formula & symmetry & case & theory & remark & result \\
\hline
SbAs3Te6 & P21/m & Te vacancy, site 2e at 0.57 0.25 0.9 & r²SCAN+rVV10 with HSE06 band edges & further charges may be stable & transition level above valence band (+2/0) 0.47 eV; transition level below conduction band (+2/0) 0.19 eV \\
trilithium niobate & #13 & Li-on-Nb antisite defect & r²SCAN with HSE06 band edges & - & transition level above valence band (+3/+2) 0.28 eV; transition level below conduction band (+3/+2) 5.20 eV; transition level above valence band (+2/+1) 0.95 eV; transition level below conduction band (+2/+1) 4.53 eV; transition level above valence band (+1/0) 1.15 eV; transition level below conduction band (+1/0) 4.33 eV \\
LaSiBO5 stillwellite & #144 & Mg at the La position & r²SCAN with HSE06 band edges & further charges may be stable & transition level above valence band (0/-1) 1.65 eV; transition level below conduction band (0/-1) 5.52 eV \\
CdInAsS & #160 & Sn at the In position & r²SCAN+rVV10 with HSE06 band edges & - & transition level above valence band (+1/0) 0.91 eV; transition level below conduction band (+1/0) 0.01 eV \\
Cu4Zr7S16 & #160 & N at the S position, at (0, 0, 0.43), Wyckoff 3a & HSE06 & - & transition level above valence band (0/-1) 0.02 eV; transition level below conduction band (0/-1) 1.07 eV \\
HfZrO4 & Pc & W on Hf's site next to a vacancy of Hf, an ordered alloy & PBE0 & W_Hf–v_Hf(-4) may not be converged; W_Hf–v_Hf(-5) may not be converged; W_Hf–v_Hf can rearrange into a lower defect; a level of W_Hf–v_Hf may be missing & transition level above valence band (-4/-5) 5.53 eV \\
ordered Mg0.5Zn0.5Se & #8 & Zn-on-Se antisite defect, at (0.93, 0, 0.32), Wyckoff 2a & DD-RSH-CAM & further charges may be stable & transition level above valence band (-1/-2) 3.73 eV; transition level below conduction band (-1/-2) 0.05 eV \\
lanthanum pyrosilicate & #12 & Eu at the La position & r²SCAN with HSE06 band edges & - & transition level above valence band (+1/0) 0.71 eV; transition level below conduction band (+1/0) 5.51 eV; transition level above valence band (0/-1) 3.82 eV; transition level below conduction band (0/-1) 2.40 eV \\
Cs2Te2 & #55 & N at the Te position & HSE06 & - & transition level above valence band (+1/0) 0.28 eV; transition level below conduction band (+1/0) 1.55 eV; transition level above valence band (0/-1) 1.25 eV; transition level below conduction band (0/-1) 0.58 eV \\
beta-trisilicon tetranitride & - & complex formed by C at the Si position and P at the Si position & r2SCAN & - & transition level above valence band (+1/0) 2.40 eV; transition level above valence band (0/-1) 3.25 eV; transition level above valence band (-1/-3) 3.88 eV \\
4H-SiC & P63mc & Si vacancy & r2SCAN & v_Si(-4) may not be converged; v_Si can rearrange into a lower defect & transition level above valence band (-3/-4) 2.77 eV \\
Bi2TeS2 & #160 & Te-on-S antisite defect, at (0, 0, 0.83), Wyckoff 3a & r²SCAN+rVV10 with HSE06 band edges & - & transition level above valence band (+2/0) 0.23 eV; transition level below conduction band (+2/0) 0.92 eV \\
Cd4OS3 & #31 & vanadium at the Cd position, at (0, 0.82, 0.45), Wyckoff 2a & HSE06 & further charges may be stable & transition level above valence band (+2/+1) 0.47 eV; transition level below conduction band (+2/+1) 1.30 eV \\
Cd4TeSe3 & Pmm2 & Te on Cd's site, site 1a at 0 0 0 & r²SCAN+rVV10 with HSE06 band edges & - & transition level above valence band (+2/+1) 0.24 eV; transition level below conduction band (+2/+1) 1.04 eV; transition level above valence band (+1/0) 0.59 eV; transition level below conduction band (+1/0) 0.69 eV \\
Ge2SeS & Pmc21 & interstitial H & r²SCAN+rVV10 with HSE06 band edges & further charges may be stable & transition level above valence band (+1/-1) 0.77 eV; transition level below conduction band (+1/-1) 0.79 eV \\
Cu2HgSiTe3Se & #8 & H at an interstitial site & r²SCAN+rVV10 with HSE06 band edges & - & transition level above valence band (+1/-1) 0.38 eV; transition level below conduction band (+1/-1) 0.33 eV \\